Compound & Symmetry & Functional & Result \\
\hline
MnRbI$_3$ & I4/mcm, #140 & r2SCAN meta-GGA & crystal density 4.55 g cm⁻³; cohesive energy E$_c$ 2.71 eV/atom \\
Mn6Zn2N & I4/mmm & r2SCAN meta-GGA & volume 13.5 Å3/atom \\
LaLiI$_2$ & P6$_3$/mmc, #194 & r2SCAN+rVV10 & net magnetic moment μ 0.00 μB per atom \\
GdIr2Be2 & I4/mmm & r2SCAN meta-GGA & net magnetic moment μ 1.43 μB per atom \\
VRb$_3$O$_3$Se & R3c, #161 & r2SCAN+rVV10 & crystal density 3.67 g cm⁻³; signed distance to the hull of all other phases (positive above) 15 meV atom⁻¹; cohesive energy E$_c$ 4.48 eV/atom \\
NaCuF4 & Cmc21 & r2SCAN+rVV10 & theoretical smallest direct band-gap energy E$_g$,dir 1.59 eV \\
Hf3Ti2Os3 & P63/mcm & r2SCAN meta-GGA & volume 17.3 Å3/atom \\
CsSbS$_2$ & P2$_1$/c, #14 & r2SCAN+rVV10 & heat of formation -0.89 eV/atom \\
NiPbF$_4$ & C2/c, #15 & r2SCAN+U & crystal density 7.06 g cm⁻³; signed distance to the hull of all other phases (positive above) 15 meV atom⁻¹ \\
FeSrLiF$_6$ & P2$_1$/c, #14 & r2SCAN+U & volume 13.1 Å3/atom \\
Pt$_3$K$_2$Se$_4$ & Fmmm, #69 & r2SCAN+rVV10 & crystal density 7.13 g cm⁻³; signed distance to the hull of all other phases (positive above) 40 meV atom⁻¹; cohesive energy E$_c$ 4.18 eV/atom \\
Rb2Fe4O7 & P-31m & r2SCAN+U & net magnetic moment μ 0.00 μB per atom \\